According to PBEsol, Ti6Si2CN2 (C2, #5) has a computed band gap of 0.0 eV.

According to r2SCAN+rVV10, Bi substituting for Te in Pt3TeSSe4 (P3m1) (1 in 4) has a DOS within ~0.4 eV of EF of 0.218 states/eV per atom.